rhombohedral perovskite cesium germanium iodide
functional: WC
hole conductivity effective mass (directional harmonic mean): 0.076 m_e

InAlO3 in C2/m
functional: LDA
remark: doubtful
hole conductivity effective mass (directional harmonic mean): 0.929 m_e

Al2 La1 O6 Y1 in R32
functional: PBEsol
remark: doubtful
hole conductivity effective mass (directional harmonic mean): 0.982 m_e

O8 Sc1 Ta2 Y1 in P2
functional: r2SCAN
remark: doubtful
hole conductivity effective mass (directional harmonic mean): 2.796 m_e

ordered MoTe0.75S0.25Se, ultrathin sheet
functional: r2SCAN
hole conductivity effective mass (directional harmonic mean): 0.643 m_e
ΔE_mix vs. isostructural 2D MoSSe and 2D MoTeSe: 6.369 meV atom⁻¹

SnGeBi2Sb2S8 in R3m
functional: LDA
remark: doubtful
hole conductivity effective mass (directional harmonic mean): 0.739 m_e

Ge2Sb2Se5 in P-3m1
functional: r2SCAN
hole conductivity effective mass (directional harmonic mean): 0.190 m_e

rhombohedral boron nitride
functional: LDA
hole conductivity effective mass (directional harmonic mean): 0.883 m_e

ordered SnS0.5Se1.5 in Cm, ultrathin sheet, 1L
functional: r2SCAN+D3(BJ)
hole conductivity effective mass (directional harmonic mean): 0.409 m_e

Ca1 Mg2 O12 S3 in P63/m
functional: LAK
remark: doubtful
hole conductivity effective mass (directional harmonic mean): 4.706 m_e

Mg4SnSiO8 in F-43m
functional: LDA
hole conductivity effective mass (directional harmonic mean): 2.955 m_e
mixing energy relative to Mg2SiO4 and Mg2SnO4 in the Fd-3m structure: 26.84 meV atom⁻¹

Sr2HfZrS5O in Cm
functional: LDA
hole conductivity effective mass (directional harmonic mean): 0.350 m_e